DFT results

| Compound | Symmetry | System | Theory | Remark | Result |
|---|---|---|---|---|---|
| Al2BiSbO8 | Cmmm | - | PBEsol | - | conduction-band effective mass 0.19 m_e |
| Mo2Al3 | C2/m | - | HSE06 | without LO-TO splitting | highest-frequency Γ mode without LO–TO splitting 391 cm⁻¹ |
| Be2CuGaS4 | I-42m | - | PBEsol | - | average volume per atom 16.1 Å³ per atom |
| tellurium(VI) oxide (TeO3) | P6322 | - | MGGAC | - | calculated lowest direct bandgap 1.529 eV |
| Zr3Se2SH3Cl3 | Cm | - | r²SCAN | doubtful: it includes the strain energy of another functional's geometry | mixing enthalpy with respect to R3m ZrSHCl and R3m ZrSeHCl -0.136 meV atom⁻¹ |
| AuAg | I41/amd | - | PBEsol | - | ρλ figure of merit for basal-plane transport 10.03 10⁻¹⁶ Ω m²; c-axis resistivity scaling figure of merit (ρ0λ) 8.419 10⁻¹⁶ Ω m² |
| RuPtO4 | Cmmm | - | HISS | doubtful: the run may have ended in a false, metastable or unconverged electronic or spin state | calculated lowest direct bandgap 0.850 eV |
| NiAuIn4 | P4/mmm | - | r²SCAN | - | Voigt–Reuss–Hill shear modulus 32.50 GPa; aggregate Young's modulus Y (VRH) 86.42 GPa; frequency of the highest optical mode at Γ in the computed cell 190.9 cm⁻¹; Hill-averaged Poisson ratio 0.330; polycrystalline longitudinal sound velocity 3.731 km/s; polycrystalline shear wave velocity 1.881 km/s |
| Ti6TaMoGe4 | C2/m | - | r²SCAN | - | density of states within about 0.4 eV of the Fermi energy 0.692 states/eV per atom; frequency of the highest optical mode at Γ in the computed cell 320.8 cm⁻¹; mixing enthalpy with respect to Cmmm Ti3MoGe2 and Cmmm Ti3TaGe2 2.832 meV atom⁻¹ |
| PbSn2ZnS4 | Cm | -3% biaxial strain parallel to (100) | HSEsol | - | calculated VBM–CBM gap 0.98 eV |
| NaMg2AlSe4 | I-42m | - | r²SCAN | - | average volume per atom 26.3 Å³ per atom |
| Si5Ge3Sn2 | R3m | at 4 GPa | LDA | - | density of states within about 0.2 eV of the Fermi energy 0.082 states/eV per atom |